Computed values

Formula & Symmetry & Method & E$_{f}$ [eV per atom] \\
\hline
Ba$_{2}$AlPSe$_{6}$ & P4/mmm, No. 123 & PBE & -0.88 \\